With r²SCAN and r²SCAN+rVV10, we obtain for Mg2CdTe3 [Cc] an electronic dielectric constant of 5.65, a lattice contribution to the permittivity ε_latt of 2.48, an index of refraction of 2.38, an optical anisotropy Δn of 0.007, a below-gap reflectance of 0.166 and an electronic polarisability of 29.4 Å³ per formula unit.
Calculations on Au1 I4 Li1 [#14] with r²SCAN and r²SCAN+rVV10 yield an electronic dielectric constant of 7.84, a lattice contribution to the permittivity ε_latt of 3.77, an index of refraction of 2.80, an optical anisotropy Δn of 0.708, a below-gap reflectance of 0.224 and an electronic polarisability of 33.1 Å³ per formula unit.
With r²SCAN, we obtain for Cd1 S2 Zn1 [#115] an electronic dielectric constant of 5.50, a lattice contribution to the permittivity ε_latt of 3.48, an index of refraction of 2.34, an optical anisotropy Δn of 0.017, a below-gap reflectance of 0.162 and an electronic polarisability of 12.8 Å³ per formula unit.
Calculations on MgTi4O8 [P1] with HSE yield an electronic dielectric constant of 5.28, an index of refraction of 2.30, an optical anisotropy Δn of 0.242, a below-gap reflectance of 0.155 and an electronic polarisability of 22.0 Å³ per formula unit.
Calculations on NaCo(SO4)F·2H2O [#11] with r²SCAN+U and HSE06 yield an electronic dielectric constant of 2.35, a lattice contribution to the permittivity ε_latt of 4.41, an index of refraction of 1.53, an optical anisotropy Δn of 0.040, a below-gap reflectance of 0.044 and an electronic polarisability of 10.1 Å³ per formula unit.
Calculations on Ba2 O6 Pr1 Ru1 [#12] with r²SCAN and HSE06 yield an electronic dielectric constant of 5.04, a lattice contribution to the permittivity ε_latt of 22.4, an index of refraction of 2.25, an optical anisotropy Δn of 0.012, a below-gap reflectance of 0.147 and an electronic polarisability of 21.3 Å³ per formula unit.
With HSE, we obtain for F6 Ga1 Y1 [#225] an electronic dielectric constant of 1.91, an index of refraction of 1.38, an optical anisotropy Δn of 0.000, a below-gap reflectance of 0.026 and an electronic polarisability of 7.42 Å³ per formula unit.
Calculations on Al2 Br8 Ti1 [#15] with r²SCAN+U+rVV10 and HSE06 yield an electronic dielectric constant of 3.14, a lattice contribution to the permittivity ε_latt of 1.08, an index of refraction of 1.77, an optical anisotropy Δn of 0.086, a below-gap reflectance of 0.077 and an electronic polarisability of 33.3 Å³ per formula unit.